Compound  System  Functional  Remark  ¹¹⁵In quadrupole coupling C_Q (eQV_zz/h) [MHz]
amorphous InGaZnO4 (a-InGaZnO4)  In atom (bonded to 5 O; 3.22 Å from the defect) at an O vacancy holding two H (charge 0; as two H on metals; the missing O was bonded to 1 Ga and 3 Zn; nearest metals Zn at 1.7 Å, Zn at 1.9 Å, Zn at 2.5 Å, Ga at 3.1 Å and In at 3.4 Å)  LAK on r2SCAN geometries  such values missed their lab check, which had only other elements; a learned potential made the glass  -186